DFT results

| formula | case | method | remark | E(heaped or upright) − E(flat-lying) [eV] |
|---|---|---|---|---|
| a 4-atom Fe cluster on bare AlN(10-10) | unreacted with the surface | HSE06+D3(BJ)//r2SCAN+rVV10 | the same calculation in r2SCAN+rVV10 missed its lab check; the flat form isn't level | 1.26 |
| Pd_6 on ML 1T-PtSe₂ | prior to any reaction with the substrate | HSE06+D3(BJ)//r2SCAN+rVV10 | the same calculation in r2SCAN+rVV10 missed its lab check; rests on an intact structure that is metastable against reacting with the surface | 0.56 |
| 5-atom antimony nucleus on the clean MgO(100) surface | prior to any reaction with the substrate | r2SCAN+rVV10 | this method missed its lab check; the flat form isn't level | -0.46 |
| 2-atom platinum nucleus on the clean TiC(100) surface | prior to any reaction with the substrate | RPBE | the same calculation in r2SCAN+rVV10 missed its lab check | 1.79 |
| rhenium cluster (n = 2) on a bare monoclinic-phase HfO₂(-111) substrate | prior to any reaction with the substrate | rev-vdW-DF2 | the same calculation in r2SCAN+rVV10 missed its lab check; rests on an intact structure that is metastable against reacting with the surface; the heaped form may be barely stable, or a saddle | 0.80 |
| a 5-atom Sb cluster on bare InP(110) | unreacted with the surface | r2SCAN+rVV10 | this method missed its lab check; the flat form isn't level | 0.05 |
| 6-atom tantalum nucleus on the clean RuAl(110) surface | prior to any reaction with the substrate | RPBE | the same calculation in r2SCAN+rVV10 missed its lab check | 0.27 |
| Sb_6 on ML 1T-HfS₂ | prior to any reaction with the substrate | rev-vdW-DF2 | the same calculation in r2SCAN+rVV10 missed its lab check; the flat form isn't level | -1.40 |
| Pt_3/β-Si₃N₄(10-10) with surface NH₂ and NH densities of 4.5 and 4.5 nm⁻², respectively | prior to any reaction with the substrate | rev-vdW-DF2 | the same calculation in r2SCAN+rVV10 missed its lab check; may include a change of the surface itself | 0.29 |
| a 4-atom Pt cluster on monolayer MoTe2 | unreacted with the surface | rev-vdW-DF2 | the same calculation in r2SCAN+rVV10 missed its lab check | -0.70 |
| a 4-atom Mg cluster on monolayer MoSe2 | unreacted with the surface | GGA-PBEsol | the same calculation in r2SCAN+rVV10 missed its lab check; a larger cell may hold a lower, longer shape | 0.14 |
| Sn cluster with 5 atoms on Rh(111) | prior to any reaction with the substrate | RPBE | the same calculation in r2SCAN+rVV10 missed its lab check; the program warned about an electronic state | 1.59 |
| Re cluster with 3 atoms on Ir(111) | prior to any reaction with the substrate | GGA-PBEsol | the same calculation in r2SCAN+rVV10 missed its lab check | 2.38 |
| Nb cluster with 5 atoms on Ta(110) | prior to any reaction with the substrate | RPBE | the same calculation in r2SCAN+rVV10 missed its lab check | 0.73 |
| cobalt cluster (n = 2) on a bare monoclinic-phase WO₃(001) substrate | prior to any reaction with the substrate | GGA-PBEsol | the same calculation in r2SCAN+rVV10 missed its lab check; an atom lies within the surface | -0.21 |
| a 6-atom W cluster on bare monoclinic ZrO2(-111) | unreacted with the surface | rev-vdW-DF2 | the same calculation in r2SCAN+rVV10 missed its lab check; rests on an intact structure that is metastable against reacting with the surface | -1.36 |
| a 2-atom Cu cluster on Si(100)-(2×1), with one Cl on each dimer atom | unreacted with the surface | rev-vdW-DF2 | the same calculation in r2SCAN+rVV10 missed its lab check; an atom lies within the surface; rests on an intact structure that is metastable against reacting with the surface | -0.02 |
| a 2-atom Mg cluster on bare tetragonal W2N(001), of the β-Mo2N type | unreacted with the surface | RPBE | the same calculation in r2SCAN+rVV10 missed its lab check; the heaped form may be barely stable, or a saddle; the surface is metastable, as it has a lower form | 1.53 |
| Fe cluster with 6 atoms on Ti(0001) | prior to any reaction with the substrate | GGA-PBEsol | the same calculation in r2SCAN+rVV10 missed its lab check; includes a change of the slab's own moment; a larger cell may hold a lower, longer shape; the program warned about an electronic state; the slab's magnetism may be an artefact; its magnetic state differs between methods | 0.83 |
| 5-atom cobalt cluster on the bare (110) surface of rutile TiO₂ | prior to any reaction with the substrate | r2SCAN+rVV10 | this method missed its lab check; depends on the slab's thickness | -0.12 |
| a 3-atom Nb cluster on TiN(111), with a full layer of NH in the places of the next N | unreacted with the surface | r2SCAN+rVV10 | this method missed its lab check; rests on an intact structure that is metastable against reacting with the surface; an idealized termination | 1.33 |
| molybdenum 3-mer on clean hexagonal La₂O₃(0001) | prior to any reaction with the substrate | r2SCAN+rVV10 | this method missed its lab check | 1.74 |
| Nb cluster with 4 atoms on Ag(111) | prior to any reaction with the substrate | RPBE | the same calculation in r2SCAN+rVV10 missed its lab check | 0.49 |
| Re_6 cluster adsorbed on a freestanding MoS₂ monolayer with a top-side S vacancy concentration of 1/16 | prior to any reaction with the substrate | r2SCAN+rVV10 | this method missed its lab check; the flat form isn't level | -1.69 |
| Sn_6 on single-layer WS₂ | prior to any reaction with the substrate | HSE06+D3(BJ)//r2SCAN+rVV10 | the same calculation in r2SCAN+rVV10 missed its lab check; the flat form isn't level | -0.65 |